Calculated properties

With hybrid DFT (HSE06), we obtain for MnF3 (Pm-3m) a calculated VBM–CBM gap of 0.00 eV.
With DFT (r2SCAN), we obtain for cubic Y$_4$RhIn (F$\bar{4}$3m, No. 216) a calculated VBM–CBM gap of 0.00 eV.
With hybrid DFT (HSE06), we obtain for K3ScSb2Se6 (C2/m) a calculated VBM–CBM gap of 1.81 eV.
With hybrid DFT (HSE06), we obtain for tetragonal RaFeAsO (P4/nmm, No. 129) a calculated VBM–CBM gap of 0.00 eV.
With DFT (r2SCAN), we obtain for orthorhombic Y$_2$Cu$_3$Ga (Fmmm, No. 69) a calculated VBM–CBM gap of 0.00 eV.
With hybrid DFT (HSE06), we obtain for simmonsite (Na$_2$LiAlF$_6$) a calculated VBM–CBM gap of 9.93 eV.
Calculations on monoclinic Mn$_3$O$_2$(BO$_3$) (P2/m, No. 10) with hybrid DFT (HSE06) yield a calculated VBM–CBM gap of 0.99 eV.
Calculations on cubic K$_2$UTiO$_6$ (Fm$\bar{3}$m, No. 225) with DFT (r2SCAN) yield a calculated VBM–CBM gap of 2.12 eV.